With RPBE ΔSCF on r²SCAN+rVV10 geometries, we obtain for a surface Co atom (bonded to 9 Co, and to C of the adsorbate; 0.1 Å above the adsorbate-free surface's top heavy atom; one of 3 alike) beside reacted ZnMe2 (split into CH3Zn (on Co) and CH3 (on Co)) on clean Co(0001) surface (surface coverage 1.19 nm⁻²) (remark: its lab check passed, but had no case like this; other products may be lower; about the mean of a spin-split line) a ΔEB(Co 2p3/2) relative to the substrate line of -0.12 eV.